MgHg2ZnTe4 (space group Pmm2) by r2SCAN => cell volume per atom 33 Å^3/atom
PdAu4In (space group P-1) by HSE06 => cell volume per atom 18 Å^3/atom
Rb3KO2 (space group P-4m2) by SCAN => cell volume per atom 24 Å^3/atom
SnSi7 (space group Amm2), +0.75% uniaxial strain along [001] by r2SCAN => cell volume per atom 22 Å^3/atom
Cu2ZnGeTe3S (space group Cm), uniaxial [010] strain of +3.6% by r2SCAN+rVV10 => cell volume per atom 25 Å^3/atom
Ta5Mo2 (space group R-3m) by PET-OMAD-S (machine-learned potential) => cell volume per atom 17 Å^3/atom
Pb2Sn2HgS5 (space group Cm) by r2SCAN+rVV10 => cell volume per atom 25 Å^3/atom
Cs3Li3P2 (space group R-3m) by r2SCAN => cell volume per atom 32 Å^3/atom
Ba2LaTaSe6 (space group R-3) by GAM => cell volume per atom 32 Å^3/atom
antiperovskite Cr3PtN by MACE-MPA-0 (machine-learned potential) (remark: not the ground state) => cell volume per atom 11 Å^3/atom
Ti2VAu (space group P4/mmm) by SevenNet-0 (machine-learned potential) => cell volume per atom 16 Å^3/atom
YTaC2 (space group R-3m) by HSE06 => cell volume per atom 13 Å^3/atom